Calculations on C4H8N10O8 in P-1 (-1.6% biaxial strain in the (010) plane) with r²SCAN+D3(BJ) (remark: doubtful) yield an electron effective mass of 4.49 m_e.

Calculations on Cu2ZnZrSSe3 in P1 with rev-vdW-DF2+U yield an electron effective mass of 0.58 m_e.

With TASK, we obtain for ordered Li0.5Na0.5AlSe2 in I-42m an electron effective mass of 0.30 m_e.

Calculations on RbKNaSb in P6_3mc with PBEsol yield an electron effective mass of 0.11 m_e.

With r²SCAN+D3(BJ), we obtain for BPH5Br in Cmc2_1 an electron effective mass of 1.61 m_e.

With WC, we obtain for Pb2AlTaO6 in Fm-3m an electron effective mass of 0.26 m_e.

Calculations on CaIn2SiO6 in Cc (-2.4% biaxial strain in the (001) plane) with PBEsol yield an electron effective mass of 0.34 m_e.

With mTASK, we obtain for C6H4S4 in P2_1/c (remark: doubtful) an electron effective mass of 1.19 m_e.

Calculations on AsCl5 (arsenic(V) chloride) in P6_3/mmc (using the SbCl5 cell parameters) with r²SCAN+D3(BJ) yield an electron effective mass of 0.61 m_e.

With r2SCAN, we obtain for Al2Ga2S5Se in C2 (+1.5% biaxial strain in the (001) plane, other dimensions held) (remark: doubtful) an electron effective mass of 0.46 m_e.

Calculations on CsGaSe2 in C2/c with rSCAN (remark: doubtful) yield an electron effective mass of 0.68 m_e.

With r²SCAN+D3(BJ), we obtain for fcc argon (biaxial ε_∥ = +0.8%, (111) plane) an electron effective mass of 0.57 m_e. Experimentally, unstrained Ar (solid, Fm-3m) has an electron mass of 0.45 m_e (from Wannier series of CH3I impurity, impurity exciton spectra).